First-principles data

wurtzite AlN, Tc-on-Al substitution, charge +2, spin 1, about C3v symmetry, nucleus: N with 4 Al at 1.88 to 1.96 Å, 2.92 Å from the atom with the most spin
functional: HSE06 hybrid DFT
isotropic ¹⁴N hfcc: -0.56 MHz
nitrogen-14 anisotropic hyperfine parameter (A∥ − a)/2: 0.09 MHz
¹⁴N nuclear quadrupole coupling constant: 0.57 MHz
asymmetry parameter η: 0.00
∫(ρ↑ − ρ↓) dV over the atom's Voronoi cell: -0.005 electrons
net p-electron spin within the atom's projector augmented-wave sphere: -0.004 electrons

α-GaN, Mo in an interstitial position, charge +2, spin 1, about Cs symmetry, nucleus: N with 3 Ga at 1.93 to 1.96 Å and 1 Mo at 2.08 Å, 2.08 Å from the atom with the most spin
functional: r2SCAN on HSE06 geometries
remark: in a test radical the isotropic part was over 25% off the all-electron value
isotropic ¹⁴N hfcc: 4.55 MHz
nitrogen-14 anisotropic hyperfine parameter (A∥ − a)/2: -1.79 MHz

β-Si3N4 in P6_3/m, hexagonal, Pd-on-Si substitution, charge -1, spin 3/2, about Cs symmetry, nucleus: N with 2 Si at 1.66 to 1.67 Å and 1 Pd at 2.01 Å, 2.01 Å from the atom with the most spin, mean of 2 alike
functional: DD-PBE0 on HSE06 geometries
remark: the ground state is unsure
isotropic ¹⁴N hfcc: 10.5 MHz
nitrogen-14 anisotropic hyperfine parameter (A∥ − a)/2: 3.18 MHz
¹⁴N nuclear quadrupole coupling constant: -2.17 MHz
∫(ρ↑ − ρ↓) dV over the atom's Voronoi cell: 0.251 electrons

monoclinic HfO2 in P2_1/c, monoclinic, N-on-O substitution paired with a Ti-on-Hf substitution, charge +2, spin 1/2, on the O site with 3 Hf at a mean 2.08 Å, about C1 symmetry, nucleus: N with 1 O at 1.37 Å, 1 Ti at 2.01 Å and 1 Hf at 2.34 Å, part of the defect and with the most spin
functional: r2SCAN on HSE06 geometries
remark: in a test radical the isotropic part was over 25% off the all-electron value
isotropic ¹⁴N hfcc: 58.5 MHz
nitrogen-14 anisotropic hyperfine parameter (A∥ − a)/2: 40.8 MHz

BN in F-43m, Cu on B's site, charge 0, spin 1, about C2v symmetry, nucleus: N with 4 B at 1.55 to 1.57 Å, 4.02 Å from the atom with the most spin, mean of 4 alike
functional: DD-PBE0 on HSE06 geometries
isotropic ¹⁴N hfcc: 2.26 MHz
nitrogen-14 anisotropic hyperfine parameter (A∥ − a)/2: 0.80 MHz
¹⁴N nuclear quadrupole coupling constant: -0.15 MHz
∫(ρ↑ − ρ↓) dV over the atom's Voronoi cell: 0.023 electrons

B1 MgO, B-on-Mg substitution paired with a N-on-O substitution, charge +1, spin 1/2, about Cs symmetry, nucleus: N with 1 B at 1.44 Å and 5 Mg at 2.23 to 2.50 Å, part of the defect and with the most spin
functional: r2SCAN on HSE06 geometries
remark: this charge is never the stable one; in a test radical the isotropic part was over 25% off the all-electron value
isotropic ¹⁴N hfcc: 39.8 MHz
nitrogen-14 anisotropic hyperfine parameter (A∥ − a)/2: 34.7 MHz